Simulation summary

When the gas-phase dissociative ionization e⁻ + AsOCl3 → AsOCl2⁺ + Cl + 2 e⁻ is calculated with PBE0-D3(BJ)//ωB97X-D3(BJ) (remark: not checked against measurements), the thermodynamic threshold energy at 0 K is 12.45 eV. When the gas-phase dissociative electron attachment e⁻ + Mo(EtCp)(CO)2 → Mo(CO)2⁻ + EtCp is calculated with r²SCAN-D4//ωB97X-D3(BJ) (remark: not checked against measurements), the thermodynamic threshold energy at 0 K is 2.80 eV. When the gas-phase dissociative electron attachment e⁻ + SnMe2(OH) → SnMe2⁻ + OH is calculated with CCSD(T)//ωB97X-D3(BJ) (remark: not checked against measurements), the thermodynamic threshold energy at 0 K is 2.07 eV. We ran PBE0-D3(BJ)//ωB97X-D3(BJ) on dissociative electron attachment to gas-phase SiF$_{2}$(OH)$_{2}$ producing SiF$_{2}$(OH)⁻ and OH (remark: not checked against measurements) and found that its thermodynamic threshold energy at 0 K is 3.77 eV. We ran PBE0-D3(BJ)//ωB97X-D3(BJ) on the gas-phase dissociative electron attachment e⁻ + ZnCl(OPh) → ZnCl + OPh⁻ (remark: not checked against measurements) and found that its thermodynamic threshold energy at 0 K is 0.58 eV. When dissociative electron attachment to gas-phase Ru(CO)$_{3}$(PF$_{3}$) producing Ru(CO)$_{3}$⁻ and PF$_{3}$ is calculated with r²SCAN-D4//ωB97X-D3(BJ) (remark: not checked against measurements), the thermodynamic threshold energy at 0 K is -0.24 eV. We ran B2GP-PLYP-D3(BJ)//ωB97X-D3(BJ) on the gas-phase dissociative electron attachment e⁻ + RhCp(C2H4) → Rh(C2H4) + Cp⁻ (remark: not checked against measurements) and found that its thermodynamic threshold energy at 0 K is 1.66 eV. When electron-impact ion-pair formation from gas-phase SOCl giving SCl⁺ and O⁻ is calculated with CCSD(T)//ωB97X-D3(BJ) (remark: not checked against measurements), the thermodynamic threshold energy at 0 K is 12.89 eV.